We ran LAK on a 2D sheet of WMoSe4 and found that its ionization energy is 5.34 eV. We ran PBE on Pd6GeSi2 (space group P-6) (at 6 GPa) and found that its cell volume per atom is 14.4 Å³ per atom.